Calculated properties

r2SCAN shifted to the HSE06 gap predicts that Ba2(BO3)Cl in P-3m1 has a refractive index in the long-wavelength limit of 1.72, an ε_∞ of 2.94, an index of refraction at 589 nm of 1.74, a birefringence in the long-wavelength limit of 0.031, a birefringence at 589 nm of 0.034 and an Abbe number of 50. r2SCAN+U shifted to the HSE06 gap predicts that rhombohedral Na3Ag3NiF8 in R-3m has a refractive index in the long-wavelength limit of 1.55, an ε_∞ of 2.40, an index of refraction at 589 nm of 1.57, a birefringence in the long-wavelength limit of 0.000, a birefringence at 589 nm of 0.001 and an Abbe number of 47. r2SCAN shifted to the HSE06 gap predicts that monoclinic TlSrF5 in C2/c has a refractive index in the long-wavelength limit of 1.47, an ε_∞ of 2.17, an index of refraction at 589 nm of 1.49, a birefringence in the long-wavelength limit of 0.039, a birefringence at 589 nm of 0.042 and an Abbe number of 49. r2SCAN+rVV10 shifted to the HSE06 gap predicts that monoclinic Tl3AcU2Te6 in C2/m has a refractive index in the long-wavelength limit of 3.03, an ε_∞ of 9.16, an index of refraction at 589 nm of 2.81, a birefringence in the long-wavelength limit of 0.298, a birefringence at 589 nm of 0.535 and an E_onset (direct absorption, α = 1/μm) of 1.40 eV. r2SCAN+U shifted to the HSE06 gap predicts that orthorhombic MnOF in Imma has a refractive index in the long-wavelength limit of 1.88, an ε_∞ of 3.52, an index of refraction at 589 nm of 1.94, a birefringence in the long-wavelength limit of 0.532, a birefringence at 589 nm of 0.623 and an Abbe number of 18. r2SCAN+rVV10 shifted to the HSE06 gap gives trigonal BaRe2O8 in P-3m1 a refractive index in the long-wavelength limit of 1.88, an ε_∞ of 3.54, an index of refraction at 589 nm of 1.92, a birefringence in the long-wavelength limit of 0.002, a birefringence at 589 nm of 0.001 and an Abbe number of 31. r2SCAN shifted to the HSE06 gap with spin–orbit coupling gives tetragonal KIBr in I4/mmm a refractive index in the long-wavelength limit of 2.06, an ε_∞ of 4.23, an index of refraction at 589 nm of 2.30, a birefringence in the long-wavelength limit of 1.020, a birefringence at 589 nm of 1.498 and an E_onset (direct absorption, α = 1/μm) of 2.78 eV. r2SCAN+rVV10 shifted to the HSE06 gap gives tetragonal K2ThI2Br4 in I4/mmm a refractive index in the long-wavelength limit of 1.85, an ε_∞ of 3.44, an index of refraction at 589 nm of 1.91, a birefringence in the long-wavelength limit of 0.032, a birefringence at 589 nm of 0.041 and an Abbe number of 23.